Calculated properties

Al$_3$Rh(111) (No. 221), 8.9 Å film | PBE | N(E) within ~0.2 eV of E$_F$: 0.399 states/eV per atom
copper(311), 4.3 Å film | LDA | N(E) within ~0.2 eV of E$_F$: 0.327 states/eV per atom
L12 FeNi$_3$(111), 8.2 Å film | PBE | N(E) within ~0.2 eV of E$_F$: 0.857 states/eV per atom | spin polarisation in the vicinity of the Fermi level: -68.55 % | highest spin magnetic moment among all atomic sites: 2.958 μB
iridium(110), 4.1 Å film | r2SCAN (remark: doubtful) | N(E) within ~0.2 eV of E$_F$: 1.647 states/eV per atom
rutile iridium(IV) oxide(110), 16.0 Å film | r2SCAN | N(E) within ~0.2 eV of E$_F$: 0.522 states/eV per atom
AlAg(11$\bar{2}$0) (No. 166), 10.2 Å film | PW91 | N(E) within ~0.2 eV of E$_F$: 0.403 states/eV per atom
VTaO$_4$ (No. 65) | PBEsol | N(E) within ~0.2 eV of E$_F$: 0.560 states/eV per atom | spin polarisation in the vicinity of the Fermi level: 89.13 % | highest spin magnetic moment among all atomic sites: 1.365 μB
AlGa(100) (No. 39), 9.1 Å film | r²SCAN+D3(BJ) (remark: doubtful) | N(E) within ~0.2 eV of E$_F$: 0.196 states/eV per atom